According to r2SCAN+D4+SOC, the (11-20) facet of AuBa3 in R-3m (6.9 Å film) has a DOS within ~0.2 eV of E_F of 1.371 states/eV per atom.

According to r2SCAN+rVV10, the (001) facet of TaLuO4 in C2/m (13.4 Å film) has an ionization potential (IP) of 7.7 eV.

According to r2SCAN meta-GGA, a neutral Co antisite on the Sn site in Sn2Pt9Co in P4/mmm (24-atom cell, from the pure elements) (remark: not the ground state) has a defect formation energy of 1.3 eV.

At the HSE06 hybrid DFT level, Y substituting for Sr in SrPd4Si in Pmma (1 in 4) shows a DOS within ~0.4 eV of E_F of 0.250 states/eV per atom.

According to DFT (PBEsol), the (11-20) surface of Hf3ZrC2Sn2 in P3m1 (8.3 Å film) has a surface formation energy of 2.2 J/m^2.

According to DFT (PBEsol), kyanite (Al2SiO5) has a formation enthalpy of -3.0 eV/atom. Experiment gives it a formation enthalpy of -618.7 kcal/mol (kyanite, 298 K).

According to r2SCAN meta-GGA, a (100) slab of SnIrCa (about 11 Å thick (on the ordered crystal's own axes), with Mg for the outermost Ca) has a work function Φ of 4.2 eV.

At the DFT-LDA level, ordered NiRuCo2Si1.5Ge0.5 in Pm (remark: doubtful: it includes the strain energy of another functional's geometry) shows a formation enthalpy of -0.4 eV/atom.

At the r2SCAN meta-GGA level, W4TaTi3 in Cmm2 shows a lattice constant a of 3.187 angstrom, a cell parameter along the b axis of 4.535 angstrom, a c of 18.03 angstrom, a theoretical density of 13.51 g/cc, a mean nearest-neighbor separation of 2.729 angstrom and a minimum nearest-neighbour distance of 2.702 angstrom.

At the DFT (PBEsol) level, the (001) facet of ScAsSe in Pnma (13.6 Å film) shows a CBM depth below vacuum of 4.3 eV.

According to HSE06 hybrid DFT, InGaAl2P4 in Pmm2 has a calculated widest band gap in the vicinity of the Fermi level of 2.202 eV and a calculated energy gap between occupied and unoccupied states of 2.202 eV.

At the GAM level, GaIrTiMg in F-43m (remark: doubtful) shows an average high-frequency dielectric constant of 22.58 and a polarization-averaged long-wavelength refractive index of 4.752.